DFT results

r2SCAN on r2SCAN+rVV10 geometries predicts that a surface O atom (bonded to Si, and to Ir of the adsorbate; 0.4 Å below the adsorbate-free surface's top heavy atom) beside the adsorbed product of the step O-H* + Ir(MeCp)(chd) → O-Ir(chd)* + MeCpH (chd = 1,3-cyclohexadiene) on α-cristobalite SiO2(101) surface with 4.9 single silanol groups per nm² (surface concentration Γ = 0.61 nm⁻²) (remark: the product may have lower forms) has an O Bader charge (ground state) of -1.37 e and a Bader charge on core-ionised O, counting the hole's positive charge of -0.82 e.